Simulation summary

Crystal, Case, Method, Remark, Shift of the vacuum level by the adsorbate (relative to the adsorbate-free surface) [eV]
β-Si₃N₄(0001) surface with 6.0 NH₂ and 6.0 NH groups per nm², "adsorbed product of the step N-H* + Hf(OMe)4 → N-Hf(OMe)3* + MeOH, coverage 0.67 per nm²", r2SCAN on r2SCAN+rVV10 geometries, the product may have lower forms, 0.50
H–Si(111) (one Si–H bond per top-layer atom), "reacted Cl2 (split into 2 × Cl (on Si)), coverage 0.87 per nm²", r2SCAN on r2SCAN+rVV10 geometries, other products may be lower, 0.33
non-crystalline HfO₂ carrying 6.7 OH per nm² of surface, "intact adsorbed ZrCl4, coverage 0.84 per nm²", r2SCAN on r2SCAN+rVV10 geometries, "one small patch, and a learned potential made the glass; a bond of the surface opens", 1.23
hydroxyl-terminated α-Al₂O₃(0001) at a bridging OH coverage of 15.3 nm⁻², "adsorbed product of the step O-MoCl4* + H2O → O-MoCl3(OH)* + HCl (earlier: MoCl5 binds at O-H and loses Cl as HCl), coverage 0.73 per nm²", r2SCAN on r2SCAN+rVV10 geometries, the product may have lower forms, 1.42
"dried amorphous SiO2, with strained, exposed Si and 1.4 free OH per nm²", "reacted InMe3 (split into C2H6In (on O) and CH3 (on Si)), coverage 0.69 per nm²", r2SCAN on r2SCAN+rVV10 geometries, "one small patch, and a learned potential made the glass; the surface is metastable, as it has a lower form; other products may be lower", -0.64
non-crystalline InGaZnO₄ carrying 6.9 OH per nm² of surface, "intact adsorbed hexafluoroacetylacetone (enol), coverage 0.86 per nm²", r2SCAN on r2SCAN+rVV10 geometries, "one small patch, and a learned potential made the glass; the surface is metastable, as it has a lower form; at best metastable, as a reacted form is lower; a bond of the surface opens", 0.34
"bare, unpassivated (101̄0) AlN", "reacted HBr (split into Br (on Al) and H (on N)), coverage 1.08 per nm²", r2SCAN on r2SCAN+rVV10 geometries, other products may be lower, 0.61